DFT results

According to r2SCAN, beta-Mn-type Mo3Al2C has a lattice parameter a of 6.853 Å, a calculated density of 7.303 g/cm3, a mean nearest-neighbor separation of 2.284 Å and a smallest interatomic separation of 2.150 Å. As measured, it has a = 6.862 Å (β-Mn type, polycrystal, powder x-ray diffraction).
At the r2SCAN+D3(BJ) level, an Al_Ga center in In5GaTeSe5 in P3m1, trigonal (1 in 4) shows a lattice parameter a of 4.029 Å, a lattice constant c of 25.31 Å, an average distance from the dopant site to its 4 nearest neighbors of 2.540 Å and a volumetric strain based on volume per atom of 0.065 %.
According to HSE06, a Ge_Si center in La4Si2Sb in I-42d, tetragonal (1 in 8) has a near-Fermi-level density of states (DOS, window half-width ≈ 0.4 eV) of 0.604 states/eV per atom.
At the r2SCAN+SOC level, a (100)-oriented surface of TiNbAu in P4/nmm, tetragonal (8.3 Å film) (remark: doubtful: it includes the strain energy of another functional's geometry) shows a specific surface energy of 2.15 J/m².
According to PET-OMat-S (machine-learned potential), Y2CoNi3Si3Ge in P-4m2, tetragonal has a volume per atom of 15.1 A^3/atom.
At the PBEsol+D3 level, a Ge_Zn⁰ center in ZnGeN2 (zinc germanium dinitride) in R3m, rhombohedral (28-atom cell, from the pure elements) (remark: doubtful: it includes the strain energy of another functional's geometry) shows a formation energy E_f of 1.15 eV.
At the AM05 level, a Fe_Re center (11-fold site) in Re3P4 in P-1, triclinic (1 in 15) shows a near-Fermi-level density of states (DOS, window half-width ≈ 0.4 eV) of 0.426 states/eV per atom.
According to r2SCAN, Cu2Ag7 in P-31m, trigonal has a near-Fermi-level density of states (DOS, window half-width ≈ 0.4 eV) of 0.246 states/eV per atom.
At the r2SCAN level, a (100)-oriented surface of Pt7Sn3 in C2/m, monoclinic (15.2 Å film) shows a calculated energy gap of 0.00 eV.
According to rVV10, a sheet of AgGeSeS2 in C2/m (2 layers) has a near-Fermi-level density of states (DOS, window half-width ≈ 0.2 eV) of 0.585 states/eV per atom.
According to optB86b-vdW, the (001) surface of CsInBr2 in C2/c (16.7 Å film) (remark: doubtful: it includes the strain energy of another functional's geometry) has a specific surface energy of 0.16 J/m².
At the revTPSS level, a Va_Ge⁰ center (site 2 of 2) in SnGe2Si3N8 in Pm, monoclinic (28-atom cell) shows a net spin magnetisation per cell of 4 Bohr magnetons and a largest single-site spin moment (m_max) of 0.887 Bohr magnetons.